Within PBEsol on HSE06 geometries, the vacancy-vacancy pair (VO–VO) in monoclinic hafnium oxide (charge -1, spin 1/2, on the O site with 4 Hf at a mean 2.20 Å and the O site with 4 Hf at a mean 2.20 Å, about Ci symmetry, nucleus: O with 3 Hf at 2.05 to 2.10 Å, 2.05 Å from the atom with the most spin, mean of 2 alike) is found to have a ¹⁷O Fermi contact term of 1.93 MHz, a uniaxial hyperfine constant b of the oxygen-17 nucleus (A∥ = a + 2b) of -1.35 MHz, a ¹⁷O quadrupole coupling constant of -0.63 MHz and a local spin population from Voronoi analysis of 0.018 electrons.
A substitutional Cu impurity at the Zn site (CuZn) in wurtzite zinc oxide (P63mc) (charge 0, spin 1/2, about Cs symmetry, nucleus: O with 1 Cu at 1.89 Å and 3 Zn at 1.99 Å, 1.89 Å from the atom with the most spin) was studied in HSE06 (remark: its structure isn't quite that of the measured centre), where its ¹⁷O Fermi contact term equals -42.3 MHz, its uniaxial hyperfine constant b of the oxygen-17 nucleus (A∥ = a + 2b) equals -17.5 MHz, its ¹⁷O quadrupole coupling constant equals -1.81 MHz, its quadrupolar asymmetry parameter η_Q equals 0.02, its local spin population from Voronoi analysis equals 0.099 electrons and its site-projected net spin of s character (PAW sphere) equals 0.005 electrons.
Within HSE06, the N-Cu pair (N_O–Cu_i) in α-quartz silica (P3221) (charge -1, spin 1/2, about C1 symmetry, nucleus: O with 2 Si at 1.60 to 1.71 Å, 2.74 Å from the atom with the most spin) (remark: this charge is never the stable one) is found to have a ¹⁷O Fermi contact term of -96.8 MHz, a uniaxial hyperfine constant b of the oxygen-17 nucleus (A∥ = a + 2b) of -21.8 MHz, a ¹⁷O quadrupole coupling constant of -4.60 MHz, a quadrupolar asymmetry parameter η_Q of 0.48, a local spin population from Voronoi analysis of 0.137 electrons and a site-projected net spin of s character (PAW sphere) of 0.011 electrons.
A substitutional Si impurity at the Al site (SiAl) in alpha-alumina (charge 0, spin 1/2, about C3 symmetry, nucleus: O with 4 Al at 1.86 to 1.98 Å, 4.15 Å from the atom with the most spin, mean of 3 alike) was studied in DD-PBE0 on HSE06 geometries (remark: this charge is never the stable one), where its ¹⁷O Fermi contact term equals -6.05 MHz, its uniaxial hyperfine constant b of the oxygen-17 nucleus (A∥ = a + 2b) equals -0.47 MHz, its ¹⁷O quadrupole coupling constant equals 2.36 MHz and its local spin population from Voronoi analysis equals 0.003 electrons.
Within r²SCAN on HSE06 geometries, the Zr vacancy (VZr) in monoclinic zirconia (charge -3, spin 1/2, about C1 symmetry, nucleus: O with 2 Zr at 1.92 to 1.96 Å, 2.86 Å from the atom with the most spin) (remark: this charge is never the stable one; in a test radical the isotropic part was over 25% off the all-electron value) is found to have a ¹⁷O Fermi contact term of -4.69 MHz and a uniaxial hyperfine constant b of the oxygen-17 nucleus (A∥ = a + 2b) of -3.17 MHz.